Q: What does r2SCAN+U give for the (1 0 0) Fe<sub>3</sub>CrV<sub>4</sub>O<sub>16</sub> surface (C2)?
A: The γ<sub>surf</sub> is 0.81 J/m².

Q: What does r2SCAN+rVV10 give for the (10-10) surface of Hf2Se (P63/mmc)?
A: The γ<sub>surf</sub> is 1.86 J/m².

Task: estimate the r²SCAN result for the (0 2 1) monazite-type LaAsO<sub>4</sub> surface.
Answer: γ<sub>surf</sub> 0.72 J/m²

Task: estimate the r²SCAN result for the (11-23) surface of huntite-type YGa3(BO3)4 (R32).
Answer: γ<sub>surf</sub> 1.16 J/m²

Task: estimate the r2SCAN+rVV10 result for the (010) surface of Hg8Cd3CrTe12 (P1).
Answer: γ<sub>surf</sub> 0.29 J/m²

Task: estimate the r²SCAN result for the (4 1 1) Ca<sub>3</sub>Pd<sub>4</sub>As<sub>4</sub> surface (Immm).
Answer: γ<sub>surf</sub> 0.87 J/m²

Task: estimate the r²SCAN result for the (1 0 1) Ag<sub>3</sub>SbS<sub>4</sub> surface (I-42m) (remark: perhaps lowered by a distortion).
Answer: γ<sub>surf</sub> 0.26 J/m²

Task: estimate the r²SCAN result for the (0 0 1) PrNi<sub>2</sub>Ge<sub>2</sub> surface (I4/mmm) (no spin).
Answer: γ<sub>surf</sub> 1.40 J/m²

Task: estimate the r²SCAN result for the (1 0 0) Sr<sub>2</sub>GeS<sub>4</sub> surface (Ama2).
Answer: γ<sub>surf</sub> 0.50 J/m²

Q: What does r²SCAN give for the (0 0 1) NaTbSi<sub>2</sub>O<sub>6</sub> surface (P-1)?
A: The γ<sub>surf</sub> is 1.27 J/m².

Q: What does r²SCAN give for the (2 -1 1) La<sub>8</sub>Ag<sub>7</sub>AuO<sub>16</sub> surface (P-1)?
A: The γ<sub>surf</sub> is 0.57 J/m².

Task: estimate the r²SCAN result for the (1 0 0) Yb<sub>3</sub>PbO surface (Pm-3m).
Answer: γ<sub>surf</sub> 1.00 J/m²

Q: What does r2SCAN+rVV10 give for the (0 4 1) TaV<sub>2</sub>C surface (Cmcm)?
A: The γ<sub>surf</sub> is 3.38 J/m².

Q: What does r2SCAN+rVV10 give for the (1 0 0) cubic perovskite BaCeO<sub>3</sub> surface?
A: The γ<sub>surf</sub> is 0.93 J/m².

Q: What does r²SCAN give for the (3 3 1) pyrochlore Sc<sub>2</sub>Ge<sub>2</sub>O<sub>7</sub> surface?
A: The γ<sub>surf</sub> is 1.66 J/m².

Q: What does r2SCAN+rVV10 give for the (0 1 1) BaCuScSe<sub>3</sub> surface (Cmcm)?
A: The γ<sub>surf</sub> is 0.64 J/m².

Q: What does r2SCAN+rVV10 give for the (1 0 0) SnSe<sub>3</sub> surface (P2<sub>1</sub>/m)?
A: The γ<sub>surf</sub> is 0.28 J/m².

Q: What does r²SCAN give for the (1 0 1) ordered AgIn<sub>0.5</sub>Ga<sub>0.5</sub>S<sub>2</sub> surface (I-4)?
A: The γ<sub>surf</sub> is 0.44 J/m².

Task: estimate the r2SCAN+rVV10 result for the (10-13) CaIn<sub>2</sub> surface (P6<sub>3</sub>/mmc).
Answer: γ<sub>surf</sub> 0.98 J/m²

Q: What does r²SCAN give for the (210) surface of CuHg2BS4 (Pmn21)?
A: The γ<sub>surf</sub> is 0.18 J/m².

Task: estimate the r2SCAN+rVV10 result for the (3 3 1) Li<sub>3</sub>Sb surface (Fm-3m).
Answer: γ<sub>surf</sub> 0.66 J/m²

Q: What does r²SCAN give for the (21-32) surface of MgNb2Ru3 (P-3m1)?
A: The γ<sub>surf</sub> is 2.67 J/m².

Q: What does r²SCAN give for the (10-10) surface of CaRh2Si (P63/mmc)?
A: The γ<sub>surf</sub> is 1.58 J/m².

Q: What does r²SCAN give for the (10-10) Ti<sub>4</sub>Rh<sub>3</sub> surface (R-3)?
A: The γ<sub>surf</sub> is 2.00 J/m².

Q: What does r2SCAN+rVV10 give for the (01-15) paraelectric LiNbO<sub>3</sub> surface (R-3c)?
A: The γ<sub>surf</sub> is 1.11 J/m².

Task: estimate the r2SCAN+rVV10 result for the (3 0 -1) ordered CuGaTe<sub>1.5</sub>Se<sub>0.5</sub> surface (C2).
Answer: γ<sub>surf</sub> 0.55 J/m²

Q: What does r²SCAN give for the (1 1 2) LaRhAs surface (I4<sub>1</sub>md)?
A: The γ<sub>surf</sub> is 0.99 J/m².

Task: estimate the r²SCAN result for the (1 1 2) SrAg<sub>2</sub>Au<sub>4</sub> surface (I4/mmm).
Answer: γ<sub>surf</sub> 0.85 J/m²

Task: estimate the r²SCAN result for the (1 1 0) W<sub>3</sub>Al<sub>2</sub>GeSi<sub>3</sub> surface (C2).
Answer: γ<sub>surf</sub> 2.32 J/m²

Task: estimate the r2SCAN+rVV10 result for the (1 1 1) Sc<sub>6</sub>Ru<sub>7</sub>Al<sub>16</sub> surface (Fm-3m).
Answer: γ<sub>surf</sub> 1.98 J/m²

Q: What does r²SCAN give for a (2-1-16)-oriented surface of akimotoite (MgSiO<sub>3</sub>) (R-3)?
A: The γ<sub>surf</sub> is 1.34 J/m².

Task: estimate the r²SCAN result for the (101) surface of Ba3InAs3 (Pnma).
Answer: γ<sub>surf</sub> 0.47 J/m²